DFT results

Calculations on a surface Al atom (bonded to 3 N and F; 1.8 Å below the adsorbate-free surface's top heavy atom; one of 2 alike) beside reacted HBr (split into Br (on Al) and H (on F)) on AlN(0001) with 75% F coverage relative to the top-layer Al sites (surface concentration Γ = 1.00 nm⁻²) with HSE06 ΔSCF on r2SCAN+rVV10 geometries (remark: its lab check passed, but had no case like this; the slab has an unscreened polarization field; the slab's own field lowers the top's lines by roughly 0.55 eV against the substrate's; its calibration, in a metal, may not carry over; other products may be lower) yield a core-level Al 2p3/2 binding energy (from the vacuum level of the adsorbate-free surface, calibrated to one measured line) of 81.05 eV. Calculations on a surface Al atom (bonded to 3 O and H; 0.4 Å above the adsorbate-free surface's top heavy atom) beside intact adsorbed SiH3Cl on pristine α-Al$_{2}$O$_{3}$(0001) (surface concentration Γ = 0.73 nm⁻²) with HSE06 ΔSCF on r2SCAN+rVV10 geometries (remark: its lab check passed, but had no case like this; partly dissociated, with a bond stretched by over 18%; its calibration, in a metal, may not carry over; at best metastable, as a reacted form is lower; a bond of the surface opens) yield a core-level Al 2p3/2 binding energy (from the vacuum level of the adsorbate-free surface, calibrated to one measured line) of 79.02 eV. With RPBE ΔSCF on r2SCAN+rVV10 geometries, we obtain for a surface Al atom (bonded to 8 Al, and to W of the adsorbate; 0.2 Å below the adsorbate-free surface's top heavy atom) beside the adsorbed product of the step WF6 → WF5* + F* on bare Al(111) (coverage 0.91 per nm²) (remark: its lab check passed, but had no case like this; the product may have lower forms) a core-level Al 2p3/2 binding energy (from the Fermi level, calibrated to one measured line) of 72.23 eV and a core-level Al 2p3/2 binding-energy shift (relative to the substrate's own line) of -0.42 eV.